triclinic Cu₂InBTe₂Se₂ in P1 | DFT (r2SCAN) | electron effective mass: 0.11 m_0
monoclinic SrBa$_{2}$PbTeSe$_{3}$ in Pm, monoclinic | DFT-PBEsol | electron effective mass: 0.40 m_0
tetragonal LiHg$_{2}$AlSe$_{4}$ in I-4, tetragonal | DFT-PBEsol | electron effective mass: 0.12 m_0
tetragonal Cs$_{2}$K$_{2}$OBr$_{2}$ in I4/mmm, tetragonal | WC | electron effective mass: 0.37 m_0